Within HSE06 on r2SCAN+rVV10 geometries, t-phase HfO2 (P42/nmc) with 6.25% Gd (cation-site basis) and 1.56% compensating O vacancies (O-site basis) (clamped to the polar phase's (111) plane at +1% biaxial strain, in its own lowest orientation, one quasi-random Hf30Gd2O63 cell) (remark: not checked against measurements; the tetragonal cell is distorted, and is tetragonal only on average; 4f levels left out) is found to have a calculated Eg (counting any defect levels) of 6.00 eV.

zincblende Al0.67Sc0.33N with 4.17% B cation substitution (stress-free, one quasi-random Al30Sc16B2N48 cell) was studied in HSE06 on r2SCAN+rVV10 geometries (remark: this method missed its lab check), where its calculated Eg (counting any defect levels) equals 3.85 eV.